{"formula": "8H-ZnS", "case": "-1.2% biaxial strain parallel to (10-10)", "xc": "HSE06", "lattice parameter c [Å]": 24.77, "theoretical density [g/cm^3]": 4.111, "average nearest-neighbor distance [Å]": 2.335, "distance from sulfur to the closest atom in its first coordination shell [Å]": 2.334, "largest S–ligand distance in the first coordination shell [Å]": 2.346, "strain along the (10-10) plane normal [%]": 0.983, "expt.": "unstrained ZnS (8H, P63mc): a = 3.82, c = 24.96 Å; unstrained ZnS (wurtzite, P63mc): density 4.09 g/cm³ (natural mineral)"}
{"formula": "SrMgAl4", "sg": "P6/mmm", "case": "-2% uniaxial strain along [11-20]", "xc": "r2SCAN", "lattice parameter c [Å]": 7.312, "largest Sr–ligand distance in the first coordination shell [Å]": 3.656}
{"formula": "ordered ScTe0.5S0.5", "sg": "R3m", "case": "-2% biaxial strain parallel to (11-20)", "xc": "r2SCAN", "lattice parameter c [Å]": 19.76, "theoretical density [g/cm^3]": 5.036, "average nearest-neighbor distance [Å]": 2.631, "distance from sulfur to the closest atom in its first coordination shell [Å]": 2.523, "largest S–ligand distance in the first coordination shell [Å]": 2.619, "strain along the (11-20) plane normal [%]": 1.466}
{"formula": "Ta2NbRu", "sg": "P4/mmm", "case": "-0.75% biaxial strain parallel to (100)", "xc": "r2SCAN", "lattice parameter c [Å]": 3.185, "theoretical density [g/cm^3]": 13.96, "average nearest-neighbor distance [Å]": 2.765, "distance from ruthenium to the closest atom in its first coordination shell [Å]": 2.765, "largest Ru–ligand distance in the first coordination shell [Å]": 2.794, "strain along the (100) plane normal [%]": 0.787}
{"formula": "PbSnO3", "sg": "R-3", "xc": "r2SCAN", "remark": "doubtful: two programs disagree under PBEsol", "lattice parameter c [Å]": 20.45}
{"formula": "Au5Cu4", "sg": "I4/mmm", "xc": "r2SCAN", "lattice parameter c [Å]": 3.567, "theoretical density [g/cm^3]": 15.28, "average nearest-neighbor distance [Å]": 2.652}
{"formula": "YNi2Ge", "sg": "P63/mmc", "xc": "r2SCAN", "remark": "doubtful: two programs disagree under PBEsol", "lattice parameter c [Å]": 9.130}
{"formula": "MgHg7SSe7", "sg": "P3m1", "xc": "r2SCAN", "remark": "doubtful: two programs disagree under PBEsol", "lattice parameter c [Å]": 28.29}